At the HSE06 ΔSCF on r2SCAN geometries level, low-density a-InGaZnO4 (ρ = 5.24 g/cm³) (defect-free, quenched sample 8) (remark: such values missed their lab check; a learned potential made the glass) shows a shift in the average binding-energy separation (O 1s minus In 3d) with respect to crystalline In2O3 of 0.00 eV, a shift in the mean binding-energy separation (O 1s minus Ga 2p) with respect to crystalline β-Ga2O3 of -0.26 eV and a shift in the average binding-energy separation (O 1s minus Zn 2p) with respect to crystalline ZnO of -0.31 eV.